DFT results

Crystal & Symmetry & System & Theory & Result & measured \\
\hline
Hf$_3$CN$_2$ & P$\bar{3}$m1 & - & MACE-MPA-0 (machine-learned potential) & minimum optical phonon frequency ω$_{min}$ at the Γ point (imaginary modes negative) 63.73 1/cm & - \\
Zn$_2$HfSnO$_6$ & R3 & - & GGA-PBEsol & minimum optical phonon frequency ω$_{min}$ at the Γ point (imaginary modes negative) 82.21 1/cm & - \\
anatase hafnium dioxide & - & - & GGA-PBEsol & minimum optical phonon frequency ω$_{min}$ at the Γ point (imaginary modes negative) 117.5 1/cm; average electronic part of the relative permittivity 4.140 & HfO2 (phase not stated): electronic permittivity 4 (from refractive index squared) \\
corundum-type gallia & - & (0001) in-plane biaxial strain of +2%, no out-of-plane cell relaxation & GGA-PBEsol & minimum optical phonon frequency ω$_{min}$ at the Γ point (imaginary modes negative) 139.8 1/cm & - \\
3C-silicon carbide & F$\bar{4}$3m & (001) in-plane biaxial strain of +3%, no out-of-plane cell relaxation & GGA-PBEsol & minimum optical phonon frequency ω$_{min}$ at the Γ point (imaginary modes negative) 735.5 1/cm & - \\
wurtzite gallium(III) arsenide & P6$_3$mc & [1$\bar{1}$00] axis strained uniaxially by -1.6% & GFN1-xTB (tight binding) & minimum optical phonon frequency ω$_{min}$ at the Γ point (imaginary modes negative) 46.00 1/cm & - \\
PtCo$_3$Ge$_2$Si$_2$ & Pm & - & PET-OMat-S (machine-learned potential) & minimum optical phonon frequency ω$_{min}$ at the Γ point (imaginary modes negative) 91.60 1/cm & - \\
NiSi2 & Fm-3m & - & GGA-PBE & minimum optical phonon frequency ω$_{min}$ at the Γ point (imaginary modes negative) 298.0 1/cm & - \\
PbSnO$_3$ (lead metastannate) & Amm2 & +2.25% biaxial strain parallel to (010) & GGA-PBE & minimum optical phonon frequency ω$_{min}$ at the Γ point (imaginary modes negative) -69.64 1/cm & - \\
ZnSiO$_3$ (zinc metasilicate) & Pnma & - & rigid-ion Morse (force field) & minimum optical phonon frequency ω$_{min}$ at the Γ point (imaginary modes negative) 105.5 1/cm & - \\
ferroselite (iron diselenide) & - & +1% biaxial strain parallel to (010) & GGA-PBE & minimum optical phonon frequency ω$_{min}$ at the Γ point (imaginary modes negative) 142.7 1/cm & - \\
ordered Ga$_{0.75}$Al$_{0.25}$N & R$\bar{3}$m & - & GGA-PBEsol & minimum optical phonon frequency ω$_{min}$ at the Γ point (imaginary modes negative) 117.0 1/cm & - \\
Hf$_2$SiN$_4$ & Imma & - & PET-OMat-S (machine-learned potential) & minimum optical phonon frequency ω$_{min}$ at the Γ point (imaginary modes negative) -156.5 1/cm & - \\
Hg$_3$S$_2$Se & I$\bar{4}$m2 & - & GGA-PBEsol & minimum optical phonon frequency ω$_{min}$ at the Γ point (imaginary modes negative) 21.13 1/cm & - \\
2H-tin(IV) sulfide & P$\bar{3}$m1 & - & PET-OMat-S+D3(BJ) (machine-learned potential) & minimum optical phonon frequency ω$_{min}$ at the Γ point (imaginary modes negative) 199.6 1/cm & - \\
Mg$_3$P$_2$ (magnesium phosphide) & P$\bar{3}$m1 & - & PET-OMat-S (machine-learned potential) & minimum optical phonon frequency ω$_{min}$ at the Γ point (imaginary modes negative) 143.6 1/cm & - \\
LiCuIn$_2$Se$_4$ & I$\bar{4}$ & -2.4% biaxial strain parallel to (001) & GGA-PBE & minimum optical phonon frequency ω$_{min}$ at the Γ point (imaginary modes negative) 56.81 1/cm & - \\
ordered Mg$_{0.5}$Zn$_{0.5}$Se & P3m1 & - & GGA-PBE & minimum optical phonon frequency ω$_{min}$ at the Γ point (imaginary modes negative) 44.86 1/cm & - \\
ordered ZnSe$_{0.2}$Te$_{0.8}$ & R3m & - & Stillinger-Weber (force field) & minimum optical phonon frequency ω$_{min}$ at the Γ point (imaginary modes negative) 36.16 1/cm & - \\
GeCSi$_{10}$ & Cm & under +2.25% shear between [010] and [001] & GGA-PBE & minimum optical phonon frequency ω$_{min}$ at the Γ point (imaginary modes negative) 104.9 1/cm & - \\
Sb$_2$S$_2$Te & I4/mmm & - & PET-MAD-S 1.6 (machine-learned potential) & minimum optical phonon frequency ω$_{min}$ at the Γ point (imaginary modes negative) -71.25 1/cm & - \\
TlGeI3 & Pm-3m & - & LDA & minimum optical phonon frequency ω$_{min}$ at the Γ point (imaginary modes negative) -34.18 1/cm & - \\
cubic perovskite cesium calcium fluoride & Pm$\bar{3}$m & - & r²SCAN & minimum optical phonon frequency ω$_{min}$ at the Γ point (imaginary modes negative) 95.55 1/cm & - \\
C15 CaAl$_2$ & - & at a pressure of 1 GPa & CHGNet 0.3.0 (machine-learned potential) & minimum optical phonon frequency ω$_{min}$ at the Γ point (imaginary modes negative) 106.1 1/cm & - \\
In$_2$GaAlO$_6$ & P$\bar{6}$m2 & - & r²SCAN & minimum optical phonon frequency ω$_{min}$ at the Γ point (imaginary modes negative) 91.78 1/cm & - \\
In$_3$BP$_4$ & P$\bar{4}$3m & - & GFN1-xTB (tight binding) & minimum optical phonon frequency ω$_{min}$ at the Γ point (imaginary modes negative) 57.75 1/cm & - \\
hexagonal close-packed cadmium metal & - & (0001) in-plane biaxial strain of +2%, no out-of-plane cell relaxation & GGA-PBE & minimum optical phonon frequency ω$_{min}$ at the Γ point (imaginary modes negative) 30.91 1/cm & - \\
Sr3In3Si2TaO14 & P321 & - & r²SCAN & minimum optical phonon frequency ω$_{min}$ at the Γ point (imaginary modes negative) -88.17 1/cm & - \\
ordered Sc$_{0.5}$In$_{0.5}$N & P4/mmm & - & SevenNet-l3i5 (machine-learned potential) & minimum optical phonon frequency ω$_{min}$ at the Γ point (imaginary modes negative) 147.8 1/cm & - \\
SrCa3Zn2P4 & Amm2 & - & PET-MAD-S 1.6 (machine-learned potential) & minimum optical phonon frequency ω$_{min}$ at the Γ point (imaginary modes negative) 64.95 1/cm & - \\
ordered W$_{0.5}$Mo$_{0.5}$O$_3$ & P4/mmm & at a pressure of 9 GPa & PET-OMat-S (machine-learned potential) & minimum optical phonon frequency ω$_{min}$ at the Γ point (imaginary modes negative) -155.7 1/cm & - \\
fluorite-type PtGa$_2$ & - & - & PET-MAD-S 1.6 (machine-learned potential) & minimum optical phonon frequency ω$_{min}$ at the Γ point (imaginary modes negative) 157.8 1/cm & - \\